Simulation summary

With DFT (r2SCAN), we obtain for Be in P6₃/mmc, No. 194 a DOS within ~0.4 eV of EF of 0.062 states/eV per atom.
Calculations on a neutral Fe-on-Pt antisite in PtCoFe6 in R-3m (32-atom cell) with DFT-PBEsol yield a DOS within ~0.4 eV of EF of 0.754 states/eV per atom, a spin polarisation near the Fermi level of -20.10 %, a total spin moment ms of the cell of 73.44 Bohr magnetons and a maximum site-projected spin moment of 2.737 Bohr magnetons.
With DFT (r2SCAN), we obtain for a neutral Ni vacancy in pyrite-type NiAs2 in Pa-3 (24-atom cell) a DOS within ~0.4 eV of EF of 0.393 states/eV per atom.
Calculations on neutral In on the P site in rock-salt InP in Fm3̄m, No. 225 (32-atom supercell) with vdW-DF yield a DOS within ~0.4 eV of EF of 0.383 states/eV per atom.